Computed values

With r2SCAN meta-GGA, we obtain for Zr2Pt2Al (P4/mbm) a theoretical band gap with spin-orbit coupling of 0.00 eV.

Calculations on Ba3Pd2Sb4 (C2/m) with r2SCAN+rVV10 yield a mean interband ε2 from 800 to 2500 nm of 11.

Calculations on FrCuThTe3 (Cmcm) with r2SCAN+rVV10 yield a mean Bader basin volume (Fr) of 43.6 Å³, a mean Bader basin volume (Cu) of 17.0 Å³, a mean Bader basin volume (Th) of 23.3 Å³ and a mean Bader basin volume (Te) of 45.7 Å³.

With r2SCAN meta-GGA, we obtain for YPd2B (P6222) an elastic constant (C11) of 220 GPa, an elastic constant (C12) of 111 GPa, an elastic constant (C13) of 106 GPa, an elastic constant (C33) of 186 GPa and an elastic constant (C44) of 45.7 GPa.